DFT results

alpha-germanium selenide (space group #62) | r2SCAN+rVV10 | mean electron effective mass: 0.29 electron masses